crystal & symmetry & case & theory & result \\
\hline
Ti5RhIr4 & P4/mmm & - & r2SCAN meta-GGA & elastic constant C11 398 GPa; elastic constant C12 137 GPa; elastic constant C13 177 GPa; elastic constant C33 350 GPa; elastic constant C44 72.6 GPa; elastic constant C66 63.6 GPa \\
trigonal KBiMgI6 & No. 149 & - & r2SCAN+rVV10 & electron eff. mass (ab plane) 1.1 m_e; electron effective mass along [001] 0.77 m_e \\
orthorhombic TaNb6Sb & No. 38 & - & r2SCAN meta-GGA & σ_abs/V for a small spherical nanoparticle in water at λ = 400–700 nm 12 μm²/μm³; σ_abs/V for a small spherical nanoparticle in water at λ = 700–1350 nm 3.5 μm²/μm³ \\
orthorhombic Y-114 (BaYCo4O7) & No. 36 & - & r2SCAN+U shifted to the HSE06 gap & zero-frequency electronic refractive index 2.05; clamped-ion dielectric permittivity ε(∞) 4.21; 589 nm refractive index 2.24; long-wavelength birefringence 0.047; birefringence at 589 nm 0.067; direct absorption onset at α = 1 μm⁻¹ 2.19 eV \\
cubic Ti4Sb3 & No. 220 & - & r2SCAN meta-GGA & imaginary part of the interband dielectric function at 3 eV 13; imaginary part of the interband dielectric function at 5 eV 9.2 \\
triclinic C8H18Cl2N2PtS2 & No. 2 & - & r2SCAN+rVV10 & average QTAIM charge of N -1.22 e; average QTAIM charge of H 0.10 e; average QTAIM charge of Pt 0.72 e; average QTAIM charge of C 0.10 e; average QTAIM charge of S 0.14 e; average QTAIM charge of Cl -0.57 e \\
tetragonal LaRhCuGa2 & No. 129 & - & r2SCAN meta-GGA & K0 103 GPa \\
rhombohedral LaNi4As2 & No. 166 & - & r2SCAN meta-GGA & heat of formation -0.61 eV atom⁻¹ \\
Y5Co4 & C2/m & - & r2SCAN meta-GGA & ħω_p 1.32 eV; root-mean-square Fermi velocity 1.69 ×10⁵ m/s; ρ0λ product 53.0 ×10⁻¹⁶ Ω m²; minimum plasma energy ħω_p 1.18 eV; ωp,max 1.52 eV; ρ0λ along the best axis 44.4 ×10⁻¹⁶ Ω m² \\
cubic In2GeF6 & No. 225 & - & r2SCAN meta-GGA & electric field gradient Vzz at In 0.00 ×10²¹ V/m²; electric field gradient Vzz at Ge 0.00 ×10²¹ V/m²; electric field gradient Vzz at F 11.9 ×10²¹ V/m²; quadrupole asymmetry parameter for fluorine 0.00 \\
orthorhombic CaMg2Ag & No. 63 & - & r2SCAN meta-GGA & mean atoms-in-molecules (AIM) basin volume for Ca 16.6 Å^3; mean atoms-in-molecules (AIM) basin volume for Mg 16.6 Å^3; mean atoms-in-molecules (AIM) basin volume for Ag 49.0 Å^3 \\
rhombohedral CoSc7I12 & No. 148 & - & r2SCAN+rVV10 & electric field gradient Vzz at Co -1.12 ×10²¹ V/m²; quadrupole asymmetry parameter for cobalt 0.00; absolute value of the nuclear quadrupole coupling constant of cobalt 11.4 MHz; highest ν_NQR(Co) 2.44 MHz \\
Y2Hf3Ge4 & P41212 & - & r2SCAN meta-GGA & electric field gradient Vzz at Y -2.20 ×10²¹ V/m²; quadrupole asymmetry parameter for yttrium 0.16 \\
tetragonal Fe2CoAl & No. 99 & - & r2SCAN meta-GGA & L* (CIELAB colour) 80; CIE a* -1; b* value 1; CIELAB chroma 1 \\
laurionite-type barium hydroxychloride & - & - & r2SCAN shifted to the HSE06 gap & zero-frequency electronic refractive index 1.75; clamped-ion dielectric permittivity ε(∞) 3.07; 589 nm refractive index 1.77; long-wavelength birefringence 0.010; birefringence at 589 nm 0.011; Vd 51 \\
monoclinic Na2ScSbSe4 & No. 10 & - & r2SCAN+rVV10 & conduction-band effective mass 0.83 m_e \\
tetragonal Fe2Sb & No. 129 & - & r2SCAN meta-GGA & elastic constant C11 157 GPa; elastic constant C12 44.9 GPa; elastic constant C13 68.3 GPa; elastic constant C33 166 GPa; elastic constant C44 39.8 GPa; elastic constant C66 52.9 GPa \\
cubic Ce2MnO4 & No. 227 & - & r2SCAN+U shifted to the HSE06 gap & absorption coefficient at 589 nm from direct transitions 1.7 per μm; ideal solar cell efficiency η (thickness L = 0.5 μm, direct absorption) 22.1 % \\
Co4Ir3 & I4/mmm & 193Ir Mössbauer spectrum & r2SCAN meta-GGA & average Mössbauer isomer shift (IS) referenced to iridium metal 0.15 mm/s \\
monoclinic CuIn2Se2S2 & No. 5 & - & r2SCAN+rVV10 & average QTAIM charge of Cu 0.56 e; average QTAIM charge of In 1.20 e; average QTAIM charge of Se -0.64 e; average QTAIM charge of S -0.84 e \\
monoclinic LiTl3Pu2S6 & No. 12 & - & r2SCAN+rVV10 & mean atomic volume 25.2 A^3/atom \\
Cr2FeIrN & Pmm2 & - & r2SCAN meta-GGA & net spin moment 0.00 μB/atom \\
orthorhombic YMg & No. 65 & - & r2SCAN meta-GGA & ħω_p 1.64 eV; root-mean-square Fermi velocity 2.22 ×10⁵ m/s; ρ0λ product 45.0 ×10⁻¹⁶ Ω m²; minimum plasma energy ħω_p 1.46 eV; ωp,max 1.83 eV; ρ0λ along the best axis 35.4 ×10⁻¹⁶ Ω m² \\
monoclinic Cs5H2F3 & No. 12 & - & r2SCAN+rVV10 & Cs 5p orbital occupancy per atom 5.9; centroid of the occupied Cs 5p PDOS (E_VBM = 0) -8.00 eV; H 1s orbital occupancy per atom 1.6; centroid of the occupied H 1s PDOS (E_VBM = 0) -0.23 eV; F 2p orbital occupancy per atom 5.8; centroid of the occupied F 2p PDOS (E_VBM = 0) -3.04 eV \\